DFT results

According to HSE06 hybrid DFT, nitrogen on a lattice site neighboring boron on a lattice site in α-germanium (remark: shallow levels aren't counted) has a highest stable charge of 0 e and a lowest stable charge of -4 e.
At the HSE06 hybrid DFT level, the (132) facet of monoclinic Ti2VO5 [C2/c] (outermost layer Ti2VO5, subsurface Ti2VO5, from the bulk band edges) shows an electron affinity of 3.66 eV.
At the r2SCAN meta-GGA level, the (10-11) surface of Sc2(CN2)3 [R-3c] (ending in CN2 over N) shows a surface energy of 0.79 J/m2.
At the r²SCAN+rVV10 level, the (111) surface of BaBi3 [Pm-3m] (ending in BaBi3 over BaBi3) shows a surface energy of 0.52 J/m2.
According to HSE06 hybrid DFT, the (311) facet of half-Heusler TaCoSn (outermost layer Co, subsurface Ta, from the bulk band edges) has an electron affinity of 3.04 eV.
According to r²SCAN+rVV10 with HSE06 band edges, a sulfur-for-oxygen substitution in triclinic C20H14N2O8 [P-1] (2i site at (0.01, 0.84, 0.11), in equilibrium with the host's decomposition products) has a formation energy with Fermi level in mid gap of 0.39 eV.
According to r2SCAN meta-GGA, the (102) facet of tetragonal ThPSe [P4/nmm] (outermost layer ThP, subsurface 2 Se) has a work function of 3.56 eV.
At the r²SCAN with HSE06 band edges level, interstitial H in Zn3BeS4 [I-42m] (in the growth that favours it most) shows a formation energy with Fermi level at valence band top (charge +1) of 0.41 eV, a formation energy with Fermi level at valence band top (charge 0) of 3.12 eV and a formation energy with Fermi level at valence band top (charge -1) of 4.69 eV.
According to r²SCAN with HSE06 band edges, a vacant indium site in tetragonal BaLa2In2O7 [P42/mnm] (under the most favorable growth conditions for the defect) has a formation energy with Fermi level in mid gap of 2.04 eV.
According to HSE06 hybrid DFT, a disordered solid solution of Ga0.5In0.5TaO4 [P2/c] has a calculated band gap with spin-orbit coupling of 5.23 eV, a calculated least direct gap of 5.54 eV and a calculated gap bowing of 0.17 eV.
According to r2SCAN meta-GGA, the (110) facet of orthorhombic CuIrSiS4 [Imma] (outermost layer half a layer of Cu, subsurface 2 S, from the bulk band edges) has an electron affinity of 4.24 eV.
At the r²SCAN+U level, the (210) facet of tetragonal CrTiMoO6 [P42nm] (outermost layer 3 O, subsurface CrTiMo, from the bulk band edges) shows an electron affinity of 5.55 eV.
At the r²SCAN with HSE06 band edges level, a gallium-for-germanium substitution in β-germanium(IV) nitride (host decomposition products as atomic reservoirs) (remark: further charges may be stable) shows a formation energy with Fermi level in mid gap of 0.96 eV.
According to r²SCAN with HSE06 band edges, a vacant silver site in monoclinic AgIr(SO4)2 [C2/m] (remark: further charges may be stable) has a zero phonon line (electron capture at charge 0) of 2.72 eV, a relaxation energy (electron capture at charge 0) of 0.57 eV, a mean phonon energy (electron capture at charge 0) of 107 meV, a lower bound on the Huang Rhys factor (electron capture at charge 0) of 5.4, a classical barrier to nonradiative capture (electron capture at charge 0) of 2.01 eV and an emission peak if radiative (electron capture at charge 0) of 2.15 eV.
At the DD-RSH-CAM level, a bismuth-for-gallium substitution in rhombohedral IGZO (ZnInGaO4) [R3m] (remark: further charges may be stable) shows an emission width at 300 K (electron capture at charge +2) of 0.71 eV.
At the r²SCAN with HSE06 band edges level, a thulium-for-lithium substitution in trirutile-type lithium hexafluorogermanate (under the most favorable growth conditions for the defect) shows a formation energy with Fermi level at valence band top (charge +2) of -7.36 eV, a formation energy with Fermi level at valence band top (charge +1) of -1.36 eV, a formation energy with Fermi level at valence band top (charge 0) of 3.96 eV, a formation energy with Fermi level at valence band top (charge -1) of 11.27 eV and a formation energy with Fermi level at valence band top (charge -2) of 18.22 eV.